Simulation summary

r2SCAN gives wurtzite Al0.67Sc0.33N with B on 8.33% of the cation sites ((0001) film at -3% biaxial strain, one quasi-random Al28Sc16B4N48 cell, uniform polarization reversal through the layered hexagonal structure) a P_sp (half the switching charge along c) of 119.5 μC/cm². r2SCAN+rVV10//rev-vdW-DF2 gives the reaction Ru(Me-amd)2* + O* → Ru(Me-amd)* + CH3NC(CH3)(O)NCH3* on Ru(10-15) (Me-amd: N,N'-dimethylacetamidinate) (remark: this method puts whole depositions too far uphill) an energy change of the surface reaction, each species adsorbed on its own of 0.79 eV.